Calculated properties

crystal  functional  result
trigonal CaSb2O6(10-11) on a hexagonal ZnO(10-10) substrate  r²SCAN+rVV10  work of separation 1.24 J/m²; shortest distance across 1.97 Å; interface dipole 0.473 eV
NaCl-type ThGe(100) on a cubic V3Si(100) substrate  r²SCAN+rVV10  work of separation 2.74 J/m²; shortest distance across 2.52 Å; contact potential -0.399 eV
cubic ScN(100)/hexagonal CdSe(10-10) junction  r²SCAN+rVV10 with HSE06 band edges  valence offset (film less substrate) 0.379 eV; conduction offset (film less substrate) -0.155 eV
In0.375Al0.625As0.8125P0.1875/InxGa1−xP (x = 0.6875), strained to InP (001)  HSE06 + SOC  electron barrier from the first layer into the second -0.391 eV; hole barrier from the first layer into the second -0.00322 eV; calculated first layer's gap 1.72 eV; calculated second layer's gap 1.33 eV
tetragonal SrTiN2(001)/emplectite BiCuS2(001) junction  r²SCAN+rVV10 with HSE06 band edges  valence offset (film less substrate) 0.892 eV; conduction offset (film less substrate) 1.61 eV
rhombohedral RbSmO2(10-14) on a monoclinic As2Te3(001) substrate, lattice match 2  r²SCAN+rVV10  work of separation 0.536 J/m²; shortest distance across 1.77 Å; interface dipole -1.74 eV
trigonal CaMg2As2(0001)/hexagonal CdSe(0001)A junction  r²SCAN+rVV10 with HSE06 band edges  valence offset (film less substrate) 1.00 eV; conduction offset (film less substrate) 1.38 eV
orthorhombic InGaN2(110) [wurtzite (10-10)] on an orthorhombic InPO4(010) substrate  r²SCAN+rVV10  work of separation 2.19 J/m²; shortest distance across 1.86 Å; interface dipole -3.14 eV